DFT results

monoclinic VZn₂CdGa₃ intermetallic (C2/m) by r²SCAN (remark: doubtful: the cell and its end members may not have kept one structure) => ΔE_mix vs. R3̄m VZn₃Ga₃ and R3̄m VCd₃Ga₃ 16.55 meV/atom